Computed values

When the band of the symmetric N-C stretch of CH3 bonded to N (mixed with the torsion of OH bonded to Si; the lower in wavenumber of 2 such; one mode per cell) at the reacting site after the step O-SiMe3* + SiH(NMe2)3 → O-SiH(NMe2)2* + SiMe3(NMe2) (earlier: SiMe3(NMe2) binds at O-H and loses NMe2 as HNMe2) on Q³ α-cristobalite SiO₂(101) surface (4.9 SiOH nm⁻²) (1.6 nm² surface cell) is calculated with r2SCAN+rVV10 (remark: such values missed their lab check in r2SCAN+rVV10; the product may have lower forms), the harmonic frequency is 950 cm⁻¹. We ran PBEsol on the band of the antisymmetric deformation of CH3 bonded to C (mixed with the scissor of CH2 bonded to two C; 2 modes per cell) at the reacting site after the step O-H* + Si(nPr)Cl3 → O-Si(nPr)Cl2* + HCl on hydroxylated monoclinic HfO2(-111), with 2.3 terminal OH and 2.3 bridging OH per nm² (1.3 nm² cell) (remark: such values missed their lab check in r2SCAN+rVV10; the product may have lower forms) and found that its intensity-weighted harmonic frequency ΣI_iω_i/ΣI_i is 1422 cm⁻¹. We ran r2SCAN+rVV10 on the band of the wag of GeH2 bonded to two Ge (one mode per cell) at the reacting site after the step Ge2H6(g) → Ge2H5* + H* (at the two atoms of one dimer (bare Ge and bare Ge)) on otherwise H-terminated Si(001)-2×1 (2.4 nm² surface cell) (remark: the product may have lower forms) and found that its harmonic frequency is 607 cm⁻¹ and its harmonic vibrational frequency upon H-to-D isotopic substitution is 438 cm⁻¹. We ran rev-vdW-DF2 on the band of the symmetric N-C stretch of CH3 bonded to N (2 modes per cell) at the reacting site before the step N-Hf(NH2)(NMe2)2* + NH3 → N-Hf(NH2)2(NMe2)* + HNMe2 (earlier: Hf(NMe2)4 binds at N-H and loses NMe2 as HNMe2, then NH3 replaces the grafted group's NMe2 with NH2, releasing HNMe2) on β-Si3N4(0001) with 6.0 NH2 and 6.0 NH per nm² (1.5 nm² cell) (remark: such values missed their lab check in r2SCAN+rVV10) and found that its intensity-weighted harmonic frequency ΣI_iω_i/ΣI_i is 958 cm⁻¹.